DFT results

C₄H₇N₈NaO₃ (space group P1̄)
functional: r2SCAN+rVV10 shifted to the HSE06 gap
E_onset (direct absorption, α = 1/μm): 4.73 eV
calculated blueshift of the absorption onset from the bandgap: 0.11 eV
E_onset (direct absorption, α = 10/μm): 4.73 eV
absorption coefficient at 589 nm from direct transitions: 0.00 per μm
maximum theoretical PV efficiency for a 0.5-micrometer-thick absorber (direct absorption only): 0.0 %

CsCu2ICl2 (space group P21/m)
functional: r2SCAN+rVV10 shifted to the HSE06 gap
E_onset (direct absorption, α = 1/μm): 4.00 eV
calculated blueshift of the absorption onset from the bandgap: 0.41 eV
E_onset (direct absorption, α = 10/μm): 4.60 eV
absorption coefficient at 589 nm from direct transitions: 0.00 per μm
maximum theoretical PV efficiency for a 0.5-micrometer-thick absorber (direct absorption only): 0.3 %

CsSrScF6 (space group Imma)
functional: r2SCAN shifted to the HSE06 gap
E_onset (direct absorption, α = 1/μm): 8.61 eV
calculated blueshift of the absorption onset from the bandgap: 0.16 eV
E_onset (direct absorption, α = 10/μm): 9.24 eV
absorption coefficient at 589 nm from direct transitions: 0.00 per μm
maximum theoretical PV efficiency for a 0.5-micrometer-thick absorber (direct absorption only): 0.0 %

CsLiHfF₆ (space group P3̄1c)
functional: r2SCAN shifted to the HSE06 gap
E_onset (direct absorption, α = 1/μm): 9.44 eV
calculated blueshift of the absorption onset from the bandgap: 0.33 eV
E_onset (direct absorption, α = 10/μm): 9.84 eV
absorption coefficient at 589 nm from direct transitions: 0.00 per μm
maximum theoretical PV efficiency for a 0.5-micrometer-thick absorber (direct absorption only): 0.0 %